Calculated properties

When a 6-atom bismuth cluster supported on bare β-Mo2N(001) (lowest-energy 3D or upright configuration) is calculated with DFT (PBEsol), the shortest intracluster Bi–Bi distance is 2.88 Å, the nearest-neighbor distance to a surface Mo atom is 2.93 Å, the Q_Bader of the cluster is -0.73 e, the total Hirshfeld spin moment of the cluster is 0.0 Bohr magnetons and the binding energy of the cluster to the surface, relative to the free cluster in the same frozen geometry (positive if bound) is 13.11 eV.